Simulation summary

| Formula | Space group | System | Method | Result |
|---|---|---|---|---|
| CuFe2As2O10H2 | P-1, No. 2 | - | r2SCAN+U | bulk modulus B0 71 GPa |
| FeBa2SbO6 | Fm-3m, No. 225 | - | r2SCAN+U | mean Bader effective charge QB of Ba 1.58 e; mean Bader effective charge QB of Fe 1.96 e; mean Bader effective charge QB of Sb 3.00 e; mean Bader effective charge QB of O -1.35 e |
| MoVCrO6 | P4_2nm, No. 102 | - | r2SCAN+U | site-averaged Cr spin moment (incl. induced contributions) 3 μ_B; site-averaged V spin moment (incl. induced contributions) 1 μ_B; site-averaged Mo spin moment (incl. induced contributions) 1 μ_B |
| TaZr2Y3N6 | C2/m, No. 12 | - | r2SCAN | elastic shear modulus 159 GPa; E 388 GPa; Poisson's ratio σ 0.22; volumetric mass density 7.73 g/cm³; K 227 GPa; A^U 0.09 |
| C36H22F10 | P-1, No. 2 | - | r2SCAN+rVV10 | E(VB) − E(VB−1) 0.26 eV |
| Au3La6N2 | I4/mmm, No. 139 | - | r2SCAN | unscreened plasma frequency 3.03 eV; rms Fermi velocity ⟨v_F²⟩^(1/2) 3.00 ×10⁵ m/s; resistivity–mean free path product (ρλ) 18.3 ×10⁻¹⁶ Ω m²; ħω_p,min 0.91 eV; maximum plasma energy ħω_p 3.66 eV; ρλ product along the best axis 12.8 ×10⁻¹⁶ Ω m² |
| In3Sc7 | Immm, No. 71 | - | r2SCAN | interstitial electron count per f.u. 0.28 |
| Ca8Sb5S | I-4, No. 82 | - | r2SCAN+rVV10 | formation energy -1.35 eV per atom |
| Pb6PoS5 | C2/m, No. 12 | - | r2SCAN+rVV10 | NN Pb–S separation 2.86 angstrom; NN Pb–Po separation 3.19 angstrom |
| AgCuSb | I4/mmm, No. 139 | 121Sb Mössbauer resonance | r2SCAN | δ(Sb) relative to InSb -0.93 mm/s; electric quadrupole interaction parameter eQV_zz for antimony 1.72 mm/s; electric field gradient Vzz at Sb -3.91 ×10²¹ V/m²; EFG asymmetry parameter η at the Sb site 0.00 |
| C5H5CuIN3O2 | P21/c | - | r2SCAN+rVV10 | average Bader volume of Cu 13.9 Å^3; average Bader volume of C 9.3 Å^3; average Bader volume of O 17.9 Å^3; average Bader volume of N 12.5 Å^3; average Bader volume of H 4.9 Å^3; average Bader volume of I 40.8 Å^3 |
| C24H21F2NO3 | P1, No. 1 | - | r2SCAN+rVV10 | electron band mass 7.30 m₀ |
| YMgGaSn | Pmmm | - | r2SCAN | (ρλ)_max (worst transport axis) 14.3 ×10⁻¹⁶ Ω m² |
| SrCa2MgF8 | P2/m | - | r2SCAN | electric field gradient Vzz at Sr 2.11 ×10²¹ V/m²; EFG asymmetry parameter η at the Sr site 0.72; absolute value of the nuclear quadrupole coupling constant of strontium 15.6 MHz; highest ν_NQR(Sr) 2.48 MHz; electric field gradient Vzz at Ca 1.36 ×10²¹ V/m²; EFG asymmetry parameter η at the Ca site 0.37 |
| Ga5Co4Mg | P4/mmm, No. 123 | - | r2SCAN | bulk modulus B0 126 GPa |
| VSr2Cl6 | P2_1/c, No. 14 | - | r2SCAN+U+rVV10 shifted to the HSE06 gap | refractive index n (λ → ∞) 1.77; high-frequency relative permittivity 3.14; n at 589 nm 1.79; Δn (long-wavelength limit) 0.017; birefringence at 589 nm 0.018; reciprocal dispersive power 47 |